Calculated properties

1. Ba2OTe [P3m1]: SevenNet-0 (machine-learned potential) E_form -1.90 eV/atom